Calculated properties

optB88-vdW//rev-vdW-DF2 gives Rh(CH3)(CO)2 adsorbed on Al/Rh-terminated RhAl(110) (remark: the same calculation in rev-vdW-DF2 missed its lab check) a formation energy (against Rh(s), CH4(g), H2O(g) and H2(g)) of 2.97 eV.